Simulation summary

Cu2ZrWO6 in R-3
functional: GGA-PBEsol
conduction-band effective mass: 0.53 m₀

Cs4RbCa2As3 in I4/mmm
functional: RPBE
conduction-band effective mass: 0.21 m₀

epsilon-indium monoselenide in P-6m2, two-dimensional structure, 1L
functional: PBE+D3(BJ)
conduction-band effective mass: 0.18 m₀

GaAlIn2O6 in Pm
functional: GGA-PBE
conduction-band effective mass: 0.20 m₀

Hf2SnSiO8 in I-4m2
functional: LAK
conduction-band effective mass: 0.56 m₀

In3P2As in Imm2
functional: revPBE
conduction-band effective mass: 0.04 m₀

Hf2ZrS4Se2 in C2/m, two-dimensional structure, 1L
functional: r²SCAN
remark: doubtful
conduction-band effective mass: 0.46 m₀

NaLiGa2Te4 in I-4
functional: GGA-PBEsol
remark: doubtful
conduction-band effective mass: 0.22 m₀

HfSnSi2O8 in P1
functional: vdW-DF
conduction-band effective mass: 0.98 m₀

Sc2BiO4Br in P4/mmm
functional: GGA-PBEsol
conduction-band effective mass: 0.84 m₀

Al5GaAs4Sb2 in Cm
functional: WC
conduction-band effective mass: 0.34 m₀

2H-WTe2 in P63/mmc
functional: PBE+SOC
conduction-band effective mass: 0.42 m₀

Y4O4TeSe in Cmmm
functional: GGA-PBEsol
remark: doubtful
conduction-band effective mass: 2.69 m₀

Sc3Y2AlN6 in C2
functional: r²SCAN
remark: doubtful
conduction-band effective mass: 0.34 m₀

scandium tantalate in Cmc21
functional: r²SCAN
remark: doubtful
conduction-band effective mass: 2.11 m₀

PbZnO2 in P4mm, sheet, 2 layers
functional: LDA
conduction-band effective mass: 0.34 m₀

MgGeTi2O6 in R3
functional: GGA-PBEsol
conduction-band effective mass: 2.23 m₀

YAl3P4 in Cm
functional: vdW-DF-C09
conduction-band effective mass: 0.60 m₀

Ge2CO2 in I-4m2, two-dimensional structure, layer count 2
functional: PBE+D3(BJ)
conduction-band effective mass: 0.31 m₀

I-copper tungsten sulfide, two-dimensional structure, 1L
functional: PBE+D3(BJ)
conduction-band effective mass: 1.38 m₀

In2SiGeO7 in Imma
functional: r²SCAN
conduction-band effective mass: 0.27 m₀

InAl3O6 in Cm
functional: GGA-PBEsol
conduction-band effective mass: 0.34 m₀

In3AlGaP5 in Cm
functional: revPBE
conduction-band effective mass: 0.09 m₀

ScInGe2O7 in C2
functional: LDA
conduction-band effective mass: 0.39 m₀

AlInB2N4 in Cm
functional: SCAN
conduction-band effective mass: 0.31 m₀

Bi2Sb2S3Se3 in Cm
functional: PBE+D3(BJ)
conduction-band effective mass: 0.21 m₀

InGaAl2O6 in Cm
functional: GGA-PBEsol
conduction-band effective mass: 0.30 m₀

BaSr3Ca2Mo2O12 in P-4m2
functional: r²SCAN
remark: doubtful
conduction-band effective mass: 0.94 m₀

Hf2ZrTiS8 in P2/m
functional: vdW-DF-C09
remark: doubtful
conduction-band effective mass: 0.67 m₀

Cd2Al4Se7S in R3m
functional: PBE+D3(BJ)
conduction-band effective mass: 0.13 m₀

vacancy-ordered double perovskite cesium tellurium bromide
functional: r²SCAN
conduction-band effective mass: 0.41 m₀

Bi2S2ICl in Pmn21
functional: PBE+D3(BJ)
conduction-band effective mass: 0.38 m₀